SrTe3 in P-421m | mTASK | hole effective mass m<sub>h</sub>* harmonically averaged over directions 1.163 m_0 | median energy of optical transitions 3.616 eV
rock-salt thorium(IV) carbide in Fm-3m, (001) slab, 7.9 Å thick film | r²SCAN+SOC | calculated electronic band gap 0.00 eV; vs experiment: bulk ThC (Fm-3m): band gap 0 eV (a metal, no gap)